DFT results

CsRbH2S2 [Pm] was studied in DFT-HSE06, where its mean electron mass equals 0.39 electron masses.

tetragonal Rb2PI5 [I4mm, #107] was studied in BLYP+D3(BJ), where its mean electron mass equals 0.46 electron masses.

tetragonal Mg2KGaS4 [I-42m, #121] was studied in DFT-r2SCAN, where its mean electron mass equals 0.28 electron masses.

trigonal CsLiZnTe2 [P3m1, #156] was studied in MVS, where its mean electron mass equals 0.23 electron masses.

Sc2BiAsO6 [R3m] was studied in DFT-r2SCAN, where its mean electron mass equals 0.70 electron masses.

rhombohedral Li2TaBiO6 [R3, #146] was studied in r2SCAN+rVV10, where its mean electron mass equals 0.70 electron masses.

rhombohedral BeCd4Se5 [R3m, #160] was studied in DFT-PBEsol, where its mean electron mass equals 0.08 electron masses.

Within r2SCAN+rVV10+SOC, rhombohedral HfNF [R-3m, #166] is found to have a mean electron mass of 0.95 electron masses.

Within r2SCAN+D3(BJ), monoclinic LuScCCl2 [P2/m, #10] is found to have a mean electron mass of 0.57 electron masses.

monoclinic Y4SiGe3O14 [Pm, #6] was studied in DFT-PBEsol, where its mean electron mass equals 0.49 electron masses.

rhombohedral YGaO3 [R3c, #161] was studied in DFT-PBEsol, where its mean electron mass equals 0.45 electron masses.

hexagonal LiSrAs [P6_3/mmc, #194] was studied in DFT-PBEsol, where its mean electron mass equals 0.40 electron masses.

Within r2SCAN+D3(BJ), trigonal HfSnS2Se2 [P-3m1, #164] is found to have a mean electron mass of 0.42 electron masses.

Within DFT-PBEsol, trigonal Cd3Zn3S4Se2 [P3m1, #156] is found to have a mean electron mass of 0.12 electron masses.

wurtz-stannite AgCd2GaSe4 was studied in SG4, where its mean electron mass equals 0.06 electron masses.

Within DFT-PBEsol, rhombohedral CdLa2SiO6 [R-3, #148] is found to have a mean electron mass of 0.67 electron masses.

Within DFT-PBEsol, CsYHgBr6 [P312] is found to have a mean electron mass of 0.65 electron masses.

Within LDA+U+SOC, hexagonal GdSH [P6_3/mmc, #194] is found to have a mean electron mass of 0.21 electron masses.

Within DFT-PBEsol, monoclinic Ag2Cd2I5Cl [Cm, #8] is found to have a mean electron mass of 0.23 electron masses.

orthorhombic BeCd2HgSe4 [Pmm2, #25] was studied in DFT-PBEsol, where its mean electron mass equals 0.06 electron masses.

monoclinic NaHgI3 [C2/m, #12] was studied in r2SCAN+SOC, where its mean electron mass equals 0.35 electron masses.

Within r2SCAN+D3(BJ), tetragonal MgHgZn2S4 [I-42m, #121] is found to have a mean electron mass of 0.21 electron masses.

tetragonal AgAlSiS4 [I-4, #82] was studied in DFT-r2SCAN, where its mean electron mass equals 0.36 electron masses.

Within DFT-r2SCAN, orthorhombic La2CuPS5 [Ima2, #46] (remark: doubtful) is found to have a mean electron mass of 0.70 electron masses.

Within r2SCAN+D3(BJ)-ATM+SOC, rhombohedral La3Au3BiSbPH3 [R3, #146] is found to have a mean electron mass of 0.33 electron masses.

rhombohedral Hf3S5Se [R3, #146] was studied in r2SCAN+D3(BJ)-ATM+SOC, where its mean electron mass equals 0.60 electron masses.

Within r2SCAN+D3(BJ), trigonal KRb3SeSO6 [P3m1, #156] is found to have a mean electron mass of 2.15 electron masses.

trigonal PbCdSnS3 [P3m1, #156] was studied in DFT-PBEsol (remark: doubtful), where its mean electron mass equals 0.25 electron masses.

tetragonal Ca4AsSe2Cl [I4/mmm, #139] was studied in WC (remark: doubtful), where its mean electron mass equals 0.41 electron masses.

Within DFT-HSE06, tetragonal KRb2CuO2 [I4/mmm, #139] is found to have a mean electron mass of 1.09 electron masses.

Within DFT-PBEsol, orthorhombic ScAgZrS4 [Imma, #74] is found to have a mean electron mass of 0.20 electron masses.

Within DFT-r2SCAN, Ba2TlO3Br [P4/nmm] is found to have a mean electron mass of 0.29 electron masses.